Computed values

According to r2SCAN, YSc5In4 (space group P4/mmm) has a mean Bader atomic volume of yttrium of 24.2 Å^3, a mean Bader atomic volume of scandium of 16.4 Å^3 and a mean Bader atomic volume of indium of 31.9 Å^3.
At the r2SCAN level, Zr2Fe3Ga (space group P63/mmc) shows a mean Bader atomic volume of zirconium of 14.8 Å^3, a mean Bader atomic volume of iron of 15.0 Å^3 and a mean Bader atomic volume of gallium of 16.4 Å^3.
At the r2SCAN level, cubic Be5Pt (space group F-43m) shows a mean Bader atomic volume of platinum of 31.9 Å^3 and a mean Bader atomic volume of beryllium of 2.2 Å^3.
At the r2SCAN level, orthorhombic Au2Pd5V (space group Pbam) shows a mean Bader atomic volume of vanadium of 10.2 Å^3, a mean Bader atomic volume of palladium of 15.5 Å^3 and a mean Bader atomic volume of gold of 17.8 Å^3.
According to r2SCAN, FePt6Cu5 (space group Immm) has a mean Bader atomic volume of iron of 9.4 Å^3, a mean Bader atomic volume of platinum of 17.1 Å^3 and a mean Bader atomic volume of copper of 10.1 Å^3.
At the r2SCAN level, trigonal SnGaY (space group P3m1) shows a mean Bader atomic volume of yttrium of 17.6 Å^3, a mean Bader atomic volume of gallium of 23.6 Å^3 and a mean Bader atomic volume of tin of 31.9 Å^3.
According to r2SCAN, tetragonal Ga2PtNiCo2Mn2 (space group P-4m2) has a mean Bader atomic volume of manganese of 10.4 Å^3, a mean Bader atomic volume of cobalt of 12.1 Å^3, a mean Bader atomic volume of nickel of 13.0 Å^3, a mean Bader atomic volume of platinum of 19.3 Å^3 and a mean Bader atomic volume of gallium of 11.8 Å^3.
According to r2SCAN, Ta3Nb4V (space group P4/mmm) has a mean Bader atomic volume of tantalum of 18.8 Å^3, a mean Bader atomic volume of niobium of 17.6 Å^3 and a mean Bader atomic volume of vanadium of 14.0 Å^3.